{"formula": "single Cu adatom at a square-microfacet (A-type) step on the Zr(0001) surface", "xc": "transition-state theory on RPBE with PBEsol's prefactor", "remark": "the same calculation in r2SCAN+rVV10 missed its lab check on barriers; the program warned about an electronic state; the slab's magnetism may be an artefact", "on-terrace surface-diffusion hopping rate per path at 25 °C [s⁻¹]": 4.2e+10, "on-terrace surface-diffusion hopping rate per path at 100 °C [s⁻¹]": 9e+10}
{"formula": "single Ru adatom at an A step (with a square microfacet), with Co in every third site of its edge, of Ru(0001)", "xc": "transition-state theory on PBEsol", "remark": "the same calculation in r2SCAN+rVV10 missed its lab check on barriers; functionals disagree on its spin; the added element's arrangement is assumed", "on-terrace surface-diffusion hopping rate per path at 25 °C [s⁻¹]": 7.4, "on-terrace surface-diffusion hopping rate per path at 100 °C [s⁻¹]": 1600, "on-terrace surface-diffusion hopping rate per path at 250 °C [s⁻¹]": 780000, "on-terrace surface-diffusion hopping rate per path at 400 °C [s⁻¹]": 2.4e+07}
{"formula": "single Mo adatom at a triangular-microfacet step edge (B step) on the (111) face of Pd", "xc": "transition-state theory on RPBE with PBEsol's prefactor", "remark": "the same calculation in r2SCAN+rVV10 missed its lab check on barriers; the adatom is metastable, as it's lower once it enters or rearranges the surface; functionals disagree on its spin; the slab's magnetism may be an artefact; only a scale, as the barrier is under 3 kT", "on-terrace surface-diffusion hopping rate per path at 25 °C [s⁻¹]": 1.2e+12, "on-terrace surface-diffusion hopping rate per path at 100 °C [s⁻¹]": 1.5e+12, "on-terrace surface-diffusion hopping rate per path at 250 °C [s⁻¹]": 2.1e+12, "on-terrace surface-diffusion hopping rate per path at 400 °C [s⁻¹]": 2.5e+12}
{"formula": "a single Sn adatom at a B step (with a triangular microfacet) of Rh(111)", "xc": "transition-state theory on PBEsol", "remark": "the same calculation in r2SCAN+rVV10 missed its lab check on barriers; only a scale, as the barrier is under 3 kT", "on-terrace surface-diffusion hopping rate per path at 250 °C [s⁻¹]": 8.4e+10, "on-terrace surface-diffusion hopping rate per path at 400 °C [s⁻¹]": 1.6e+11}
{"formula": "single Ti atom adsorbed at a close-packed step of Ta(110)", "xc": "transition-state theory on RPBE with PBEsol's prefactor", "remark": "the same calculation in r2SCAN+rVV10 missed its lab check on barriers; functionals disagree on its spin", "on-terrace surface-diffusion hopping rate per path at 25 °C [s⁻¹]": 3.4e+08, "on-terrace surface-diffusion hopping rate per path at 100 °C [s⁻¹]": 2e+09, "on-terrace surface-diffusion hopping rate per path at 250 °C [s⁻¹]": 1.5e+10, "on-terrace surface-diffusion hopping rate per path at 400 °C [s⁻¹]": 4.7e+10}
{"formula": "single Zr adatom at a triangular-microfacet step edge (B step) on the (111) face of Ir", "xc": "transition-state theory on PBEsol with r²SCAN+rVV10's prefactor", "remark": "the same calculation in r2SCAN+rVV10 missed its lab check on barriers", "on-terrace surface-diffusion hopping rate per path at 25 °C [s⁻¹]": 2.2e+06, "on-terrace surface-diffusion hopping rate per path at 100 °C [s⁻¹]": 3.6e+07, "on-terrace surface-diffusion hopping rate per path at 250 °C [s⁻¹]": 8.7e+08, "on-terrace surface-diffusion hopping rate per path at 400 °C [s⁻¹]": 5.2e+09}
{"formula": "single Sn adatom at a triangular-microfacet step edge (B step) on the (111) face of Ag", "xc": "transition-state theory on RPBE with r²SCAN+rVV10's prefactor", "remark": "the same calculation in r2SCAN+rVV10 missed its lab check on barriers; the adatom is metastable, as it's lower once it enters or rearranges the surface; only a scale, as the barrier is under 3 kT", "on-terrace surface-diffusion hopping rate per path at 25 °C [s⁻¹]": 6.2e+11, "on-terrace surface-diffusion hopping rate per path at 100 °C [s⁻¹]": 7.1e+11, "on-terrace surface-diffusion hopping rate per path at 250 °C [s⁻¹]": 8.5e+11, "on-terrace surface-diffusion hopping rate per path at 400 °C [s⁻¹]": 9.3e+11}
{"formula": "single Sb atom adsorbed at a close-packed step of W(110)", "xc": "transition-state theory on PBEsol with r²SCAN+rVV10's prefactor", "remark": "the same calculation in r2SCAN+rVV10 missed its lab check on barriers", "on-terrace surface-diffusion hopping rate per path at 25 °C [s⁻¹]": 6.7, "on-terrace surface-diffusion hopping rate per path at 100 °C [s⁻¹]": 1400, "on-terrace surface-diffusion hopping rate per path at 250 °C [s⁻¹]": 580000, "on-terrace surface-diffusion hopping rate per path at 400 °C [s⁻¹]": 1.7e+07}
{"formula": "single Ir adatom at a triangular-microfacet step edge (B step) on the (0001) face of Re", "xc": "transition-state theory on r²SCAN+rVV10", "remark": "this method missed its lab check on barriers", "on-terrace surface-diffusion hopping rate per path at 25 °C [s⁻¹]": 48, "on-terrace surface-diffusion hopping rate per path at 100 °C [s⁻¹]": 7000, "on-terrace surface-diffusion hopping rate per path at 250 °C [s⁻¹]": 2e+06, "on-terrace surface-diffusion hopping rate per path at 400 °C [s⁻¹]": 4.7e+07}
{"formula": "single Au adatom at a square-microfacet (A-type) step on the Os(0001) surface", "xc": "transition-state theory on r²SCAN+rVV10", "remark": "this method missed its lab check on barriers; only a scale, as the barrier is under 3 kT", "on-terrace surface-diffusion hopping rate per path at 400 °C [s⁻¹]": 8.1e+10}
{"formula": "single Nb atom adsorbed at a close-packed step of Pt(100)", "xc": "transition-state theory on RPBE with r²SCAN+rVV10's prefactor", "remark": "the same calculation in r2SCAN+rVV10 missed its lab check on barriers; the adatom is metastable, as it's lower once it enters or rearranges the surface", "on-terrace surface-diffusion hopping rate per path at 25 °C [s⁻¹]": 2.4e-17, "on-terrace surface-diffusion hopping rate per path at 100 °C [s⁻¹]": 1.7e-11, "on-terrace surface-diffusion hopping rate per path at 250 °C [s⁻¹]": 8.2e-05, "on-terrace surface-diffusion hopping rate per path at 400 °C [s⁻¹]": 0.42}
{"formula": "single Ag adatom at a triangular-microfacet step edge (B step) on the (111) face of Al", "xc": "transition-state theory on r²SCAN+rVV10", "remark": "this method missed its lab check on barriers; only a scale, as the barrier is under 3 kT", "on-terrace surface-diffusion hopping rate per path at 25 °C [s⁻¹]": 1.1e+11, "on-terrace surface-diffusion hopping rate per path at 100 °C [s⁻¹]": 1.8e+11, "on-terrace surface-diffusion hopping rate per path at 250 °C [s⁻¹]": 3.3e+11, "on-terrace surface-diffusion hopping rate per path at 400 °C [s⁻¹]": 4.5e+11}
{"formula": "single Au adatom at a square-microfacet (A-type) step on the Ti(0001) surface", "xc": "transition-state theory on RPBE with PBEsol's prefactor", "remark": "the same calculation in r2SCAN+rVV10 missed its lab check on barriers; only a scale, as the barrier is under 3 kT", "on-terrace surface-diffusion hopping rate per path at 250 °C [s⁻¹]": 1.4e+11, "on-terrace surface-diffusion hopping rate per path at 400 °C [s⁻¹]": 2.4e+11}
{"formula": "a single Zr adatom at a close-packed step of Ni(100)", "xc": "transition-state theory on RPBE", "remark": "the same calculation in r2SCAN+rVV10 missed its lab check on barriers; the adatom is metastable, as it's lower once it enters or rearranges the surface", "on-terrace surface-diffusion hopping rate per path at 25 °C [s⁻¹]": 210, "on-terrace surface-diffusion hopping rate per path at 100 °C [s⁻¹]": 22000, "on-terrace surface-diffusion hopping rate per path at 250 °C [s⁻¹]": 4.2e+06, "on-terrace surface-diffusion hopping rate per path at 400 °C [s⁻¹]": 7.9e+07}
{"formula": "a single Au adatom at a close-packed step of Nb(110)", "xc": "transition-state theory on PBEsol", "remark": "the same calculation in r2SCAN+rVV10 missed its lab check on barriers", "on-terrace surface-diffusion hopping rate per path at 25 °C [s⁻¹]": 290000, "on-terrace surface-diffusion hopping rate per path at 100 °C [s⁻¹]": 5.8e+06, "on-terrace surface-diffusion hopping rate per path at 250 °C [s⁻¹]": 1.8e+08, "on-terrace surface-diffusion hopping rate per path at 400 °C [s⁻¹]": 1.2e+09}